First-principles data

compound, symmetry, system, theory, remark, result
rhombohedral Ti2CN, "R-3m, no. 166", "(10-10) surface plane, 5.2 Å thick film", optB86b-vdW, doubtful: it includes the strain energy of another functional's geometry, surface energy σ 3.90 J/m2
trigonal CoNi2Si6, "P-3m1, no. 164", "(10-10) surface plane, 6.6 Å thick film", GGA-PBE, -, work function Φ 4.79 eV
hexagonal LuAl3, "P63/mmc, no. 194", "Pb_Al defect, 1 in every 18 substituted", r²SCAN, -, lattice parameter along the a axis 6.171 Å; c-axis length 4.600 Å; average distance from the impurity site to the 12 nearest atoms 3.040 Å; relative change in volume per atom 2.946 %
2H-WSe2, -, "neutral W_Se defect, 24-atom simulation cell", GGA-PBE, "doubtful: the moment doesn't fit the electron count, so bands are partly filled on this k-mesh", net spin magnetisation per cell 1.655 Bohr magnetons; maximum site-projected spin moment 0.843 Bohr magnetons
rhombohedral Sb2Te3, "R-3m, no. 166", "free-standing 2D crystal, number of layers: 3", HSE06, -, "theoretical direct gap Eg,dir 0.433 eV"
rock-salt ScP, Fm-3m, "neutral Sc vacancy, 32-atom cell, Sc-rich", r²SCAN, doubtful: it includes the strain energy of another functional's geometry, formation energy 6.75 eV
Al2GeI2, -, free-standing 2D crystal, rVV10, -, density of electronic states g(E) within roughly 0.4 eV on either side of the Fermi level 0.246 states/eV per atom
hexagonal ordered Al0.75Ga0.25BNAs, "P-6m2, no. 187", -, mBJ, doubtful: the gap is so narrow that the bands may be inverted, harmonic average of the effective mass of holes over crystal directions 0.197 mₑ